DFT results

A Zn atom (bonded to 4 O at 1.91 to 2.07 Å; 2.1 Å from the defect's centre; 5.4 Å into the amorphous In3GaZn2O8 from the interface) at an O vacancy (charge 0; 4.0 Å into the amorphous In3GaZn2O8 from the interface) in a stack of bilayer of a-HfO2 on top of a-In3GaZn2O8 was studied in r²SCAN ΔSCF on HSE06 geometries (remark: atoms' shifts narrowly missed their lab check; one small model of the interface; includes a wider rearrangement of the stack; atoms move off their sites; the defect has rebonded away from its first site), where its core-level Zn 2p binding-energy shift (relative to the same atom without the defect) equals 0.51 eV.

Within HSE06 ΔSCF on r²SCAN geometries, a Zn atom (neighbours O at 1.95, 1.99 and 2.07 Å; H at 1.62 Å; nearest metal Zn at 2.74 Å; 1.62 Å from the defect) at an O vacancy with one H 3.2 Å away (charge -1; as H on metal; the missing O was bonded to 4 Zn; the metals nearest to the vacant site are Zn at 1.5 Å, Zn at 1.6 Å, Zn at 2.0 Å, Zn at 2.7 Å and Zn at 3.2 Å) in In-Zn-O in the amorphous phase (In:Zn at. ratio 1:3) (remark: not checked against measurements; a learned potential made the glass; it may ionize in a larger cell; metals trap two of the electrons, and in HSE06 such forms are almost never as stable as charge +1; without the cell's charged background, about 0.2 eV higher per unit of positive charge) is found to have a core-level Zn 2p binding-energy shift (relative to its element's mean in the defect-free film) of 0.18 eV.

Within HSE06 ΔSCF on r²SCAN geometries, a Zn atom (with a share of the trapped electrons; neighbours O at 1.94, 1.98 and 2.02 Å; nearest metal Zn at 2.42 Å; 2.9 Å from the defect) at an O vacancy holding one H (charge -1; as H on metal; the missing O was bonded to 3 In and 2 Zn; nearest metals In at 1.8 Å, Zn at 2.1 Å, In at 2.3 Å, In at 2.8 Å and Zn at 2.9 Å) in In-Zn-O in the amorphous phase (In:Zn at. ratio 1:2) (remark: not checked against measurements; a learned potential made the glass; it may ionize in a larger cell; metals trap two of the electrons, and in HSE06 such forms are almost never as stable as charge +1; without the cell's charged background, about 0.2 eV higher per unit of positive charge) is found to have a core-level Zn 2p binding-energy shift (relative to its element's mean in the defect-free film) of -0.16 eV.

The nearest metal to an H on metal at an O vacancy holding one H (charge -1; with two electrons trapped on metals) in amorphous In-Ga-Zn oxide (In:Ga:Zn = 1:3:6) was studied in r²SCAN ΔSCF (remark: not checked against measurements; a learned potential made the glass; without the cell's charged background, about 0.2 eV higher per unit of positive charge; some sites may ionize in a larger cell; some sites include a lasting rearrangement of the glass; most sites are probably less stable than at charge +1), where its core-level Zn 2p binding-energy shift (relative to its element's mean in the defect-free film, mean over 16 sites where that is Zn) equals 0.10 eV, its core-level Zn 2p binding-energy shift (relative to its element's mean in the defect-free film, lowest of 16 sites where that is Zn) equals -0.31 eV and its core-level Zn 2p binding-energy shift (relative to its element's mean in the defect-free film, highest of 16 sites where that is Zn) equals 0.46 eV.

Within r²SCAN ΔSCF, a Zn atom (neighbours O at 1.97, 1.98 and 2.00 Å; H at 1.68 Å; nearest metal Ga at 3.12 Å; 1.68 Å from the defect) at an O vacancy holding one H (charge +1; as H on metal; the missing O was bonded to 1 Ga and 3 Zn; nearest metals Zn at 1.7 Å, Zn at 2.1 Å, Zn at 2.2 Å, Ga at 3.0 Å and Zn at 3.4 Å) in amorphous Ga-Zn oxide (Ga:Zn = 1:5) (remark: not checked against measurements; a learned potential made the glass; without the cell's charged background, about 0.2 eV higher per unit of positive charge) is found to have a core-level Zn 2p binding-energy shift (relative to its element's mean in the defect-free film) of 0.24 eV.